At the DFT-PBEsol level, NaAg4Cl5 (space group I4/mmm) (+0.75% uniaxial strain along [001]) (remark: without LO-TO splitting) shows a top zone-centre optical mode of 206 cm-1.